First-principles data

ordered SrNa₂Se₀.₅S₁.₅ (space group Cm) was studied in HSE06 (remark: doubtful: it includes the strain energy of another functional's geometry), where its enthalpy of mixing ΔH_mix from the P3̄m1 end members SrNa₂S₂ and SrNa₂Se₂ equals 4.671 meV per atom.

Within LDA, ordered SrNa₂Se₁.₅S₀.₅ (space group Cm) (remark: doubtful: it includes the strain energy of another functional's geometry) is found to have an enthalpy of mixing ΔH_mix from the P3̄m1 end members SrNa₂S₂ and SrNa₂Se₂ of 3.961 meV per atom.

Na₂SrSeS (space group C2/m) was studied in RPA@r²SCAN (remark: doubtful: it includes the strain energy of another functional's geometry), where its enthalpy of mixing ΔH_mix from the P3̄m1 end members SrNa₂S₂ and SrNa₂Se₂ equals 6.116 meV per atom.